KNaLa$_{2}$O$_{4}$ (potassium sodium lanthanum oxide) (No. 51) by r2SCAN+rVV10 -> volume 17.5 Å³ per atom
Lu4O4SeS (C2/c) by GGA-PBE -> calculated band gap 2.54 eV
Rb$_{3}$LiS$_{2}$ (rubidium lithium sulfide) (No. 11) by r2SCAN meta-GGA -> density 2.95 g/cm³, cohesive energy 2.88 eV/atom
PbAu$_{2}$Cl$_{4}$ (lead gold chloride) (No. 2) by HSE06 hybrid DFT -> formation energy -0.65 eV per atom
BiOF (No. 84) by HSE06 hybrid DFT -> formation energy -1.69 eV per atom
LaPtB (lanthanum platinum boride) (No. 198) by r2SCAN meta-GGA -> shear modulus 17 GPa, Young's modulus 48 GPa
K$_{2}$LiCoH$_{6}$ (potassium lithium cobalt hydride) (No. 225) by r2SCAN meta-GGA -> volume 11.1 Å³ per atom
KNa$_{2}$Au$_{3}$Te$_{3}$ (potassium sodium gold telluride) (No. 167) by r2SCAN meta-GGA -> formation energy -0.64 eV per atom
Na$_{5}$BO$_{4}$ (No. 59) by GGA-PBE -> formation energy -1.56 eV per atom
Fe$_{2}$WO$_{6}$ (iron tungsten oxide) (No. 136) by r2SCAN meta-GGA -> formation energy -1.94 eV per atom
LuBiSe$_{3}$ (lutetium bismuth selenide) (No. 11) by HSE06 hybrid DFT -> calculated band gap 1.73 eV
BaHCl (P4/nmm) by HSE06 hybrid DFT -> calculated band gap 4.52 eV
Er1 Ge2 Rh2 (I4/mmm) by GGA-PBE -> formation energy -0.86 eV per atom
LiCu$_{2}$TaTe$_{4}$ (lithium copper tantalum telluride) (No. 111) by r2SCAN+rVV10 -> density 6.37 g/cm³, energy above competing phases 53 meV/atom, cohesive energy 3.95 eV/atom
KCuCrF6 (P4mm) by r2SCAN+U -> density 3.56 g/cm³
Ni-Pd-Pt compound Ni$_{4}$PdPt (No. 38) by r2SCAN meta-GGA -> volume 12.2 Å³ per atom
Li2CaAs2 (I4/mmm) by HSEsol -> formation energy -0.91 eV per atom
RbTlO$_{2}$ (rubidium thallium oxide) (No. 166) by AFQMC on cohesion (against r2SCAN+rVV10) -> correction by AFQMC to the cohesive energy -0.09 eV per atom
BaCuF$_{4}$ (barium copper fluoride) (No. 148) by GGA-PBE -> largest atomic moment 0.70 μB, magnetisation 0.11 T, lead of parallel spins over the best other order 5 meV per magnetic atom
CsMgIrF6 (Imma), gap: HSE06, wavelength: 589, thickness: 500 by r2SCAN meta-GGA -> calculated Kane energy of the transition across the least direct gap 0.00 eV
NaCa$_{2}$Fe$_{3}$O$_{9}$ (sodium calcium iron oxide) (No. 165) by r2SCAN meta-GGA -> density 4.48 g/cm³, energy above competing phases 31 meV/atom, cohesive energy 4.97 eV/atom, states at Fermi level 0.09 per eV per atom
Cr8O21 (P1) by r2SCAN+U -> calculated least direct gap 1.72 eV
SrMgC$_{2}$O$_{6}$ (No. 155) by r2SCAN meta-GGA -> volume 11.6 Å³ per atom
Na-Li-La-Bi compound NaLi$_{2}$LaBi$_{2}$ (No. 164) by r2SCAN meta-GGA -> volume 26.0 Å³ per atom
Li$_{2}$CuHfO$_{4}$ (lithium copper hafnium oxide) (No. 119) by r2SCAN meta-GGA -> largest atomic moment 0.53 μB, magnetisation 0.00 T, lead of parallel spins over the best other order -81 meV per magnetic atom
Y$_{3}$Ni$_{4}$Si$_{4}$ (yttrium nickel silicide) (No. 71) by r2SCAN meta-GGA -> density 5.61 g/cm³, energy above competing phases 0 meV/atom, cohesive energy 5.37 eV/atom, states at Fermi level 0.61 per eV per atom
Ga$_{25}$CsGe$_{23}$Te$_{24}$ (No. 146) by r2SCAN+rVV10 -> density 4.72 g/cm³, energy above competing phases 23 meV/atom, cohesive energy 3.43 eV/atom
Mo2CrB2H (P4/mbm) by r2SCAN meta-GGA -> volume 9.2 Å³ per atom
NaCu$_{4}$S$_{4}$ (sodium copper sulfide) (No. 164) by r2SCAN meta-GGA -> volume 17.0 Å³ per atom
Pt$_{2}$HfGe (platinum hafnium germanide) (No. 194) by r2SCAN meta-GGA -> formation energy -0.89 eV per atom
BaTh(BO3)2 (R-3c) by r2SCAN meta-GGA -> density 5.38 g/cm³, energy above competing phases 42 meV/atom, cohesive energy 6.98 eV/atom
ScAl$_{3}$N$_{4}$ (scandium aluminum nitride) (No. 6) by r2SCAN meta-GGA -> density 3.34 g/cm³, energy above competing phases 140 meV/atom, cohesive energy 5.87 eV/atom